B5P2AsSb2 (Imm2) by HISS => electron effective mass m* 0.35 mₑ
CoPSe (Pca2_1) by HISS => electron effective mass m* 1.45 mₑ
BeCd4Te5 (Imm2) by r²SCAN => electron effective mass m* 0.12 mₑ
Cu2CdGeS3Se (Cm) by PBEsol (remark: doubtful: the gap is so narrow that the bands may be inverted) => electron effective mass m* 0.06 mₑ
BiRhBr6 (C2), freestanding sheet, 1 layer by r2SCAN+D3(BJ) => electron effective mass m* 2.92 mₑ
MgCdZnTe3 (Cm) by mBEEF => electron effective mass m* 0.15 mₑ
In3Al2P3Sb2 (Cm) by PBEsol+D3(BJ) => electron effective mass m* 0.06 mₑ
Mg2AlGaS5 (C2/m) by r2SCAN+D3(BJ) (remark: doubtful) => electron effective mass m* 0.35 mₑ